Computed values

Crystal & Symmetry & Case & Theory & e²qQ/h for ⁶⁹Ga [MHz] & Voronoi spin population of the atom [electrons] \\
\hline
β-gallia & C2/m & Be_{Ga}-Be_{Ga} complex, charge -1, spin 1/2, on the Ga site with 4 O at a mean 1.84 Å and the Ga site with 4 O at a mean 1.84 Å, about Cs symmetry, nucleus: Ga with 6 O at 1.94 to 2.06 Å, 3.22 Å from the atom with the most spin & PBEsol on HSE06 geometries & 7.26 & -0.001 \\
wurtzite GaN & P63mc & Al on Ga's site next to Ca on Ga's site, charge +1, spin 1, about C1 symmetry, nucleus: Ga with 4 N at 1.91 to 1.98 Å, 4.07 Å from the atom with the most spin & PBEsol on HSE06 geometries & 14.9 & 0.000 \\